Calculated properties

| formula | system | method | remark | maximum displacement of oxygen atoms from their ideal sites [Å] |
|---|---|---|---|---|
| perovskite-phase BaTiO3 with 1 tungsten substituted for titanium and 1 barium vacancy for every 8 formula units | lowest-energy arrangement identified, zero stress, space group R3m | r2SCAN+rVV10 | not checked against measurements | 0.10 |
| anatase-phase TiO2 in which 1 Er and 1 Ta replace Ti atoms in a cell of 16 formula units | space group P1, fully optimized lattice, most stable atomic arrangement found | r2SCAN+rVV10 | not checked against measurements | 0.23 |